{"compound": "arsenopyrite-type RuAsS", "method": "HSE06", "calculated min. direct gap [eV]": 2.02, "volumetric mass density [g/cm³]": 7.24, "energy relative to competing phases [meV atom⁻¹]": 12, "experiment": "density 7.08 g/cm³ (arsenopyrite type, 298 K, X-ray density)"}